Simulation summary

We ran optB88-vdW//rev-vdW-DF2 on MoCl5* → MoCl4* + Cl* on Mo(110) precovered with 10.7 Si/nm² (1.12 nm² cell) (remark: the same calculation in rev-vdW-DF2 missed its lab check on clean surfaces' barriers; an adsorbed state may be short-lived; it may split as it lands; no saddle, as the path falls straight to the products) and found that its forward barrier on the proposed reaction coordinate, measured from the adsorbed reactant is 0.04 eV.
We ran optB88-vdW//rev-vdW-DF2 on the reaction Mo(CO)6* → Mo(CO)5* + CO* on Si-terminated tetragonal MoSi2(112) precovered with 15.7 Si per nm² (1.65 nm² cell) (remark: the same calculation in rev-vdW-DF2 missed its lab check on clean surfaces' barriers; the surface itself rearranges; the layer rearranges into a lower form than its reference; the barrier may be far too high, as the path may not begin at the reactant's lowest pose; the search may have missed a lower arrangement of the layer; the layer is metastable; the barrier may be far too high, as the top wasn't joined to the reactant; no saddle, as the path falls straight to the products) and found that its forward barrier on the proposed reaction coordinate, measured from the adsorbed reactant is 0.60 eV and its height of the proposed path's energy maximum above the individually adsorbed products is 1.01 eV.
We ran rev-vdW-DF2 on RuCl* → Ru* + Cl* on O-precovered Ru(0001) (11.8 O/nm²) (1.02 nm² cell) (remark: this method missed its lab check on clean surfaces' barriers; the layer rearranges into a higher form than its reference, and a lower one may exist; no saddle, and the path may rise further; the top lies below the separated reactants or products) and found that its forward barrier on the proposed reaction coordinate, measured from the adsorbed reactant is 0.49 eV and its height of the proposed path's energy maximum above the individually adsorbed products is -0.05 eV.
When scission of surface-bound RhH(PF3)3 into surface-bound RhH(PF3)2 and PF3 on Rh(111) is calculated with r2SCAN+rVV10//rev-vdW-DF2 (remark: the same calculation in rev-vdW-DF2 missed its lab check; no saddle was found on the path; the slab's lower magnetic state isn't used), the forward barrier on the proposed reaction coordinate, measured from the adsorbed reactant is 0.01 eV.
We ran r2SCAN+rVV10//rev-vdW-DF2 on the reaction Al(CH3CH(CH2)CH3)I* → Al(CH3CH(CH2)CH3)* + I* on Al-terminated Al3Ta(110) (remark: the same calculation in rev-vdW-DF2 missed its lab check; no saddle was found on the path; the top lies below the separated reactants or products) and found that its forward barrier on the proposed reaction coordinate, measured from the adsorbed reactant is 0.33 eV.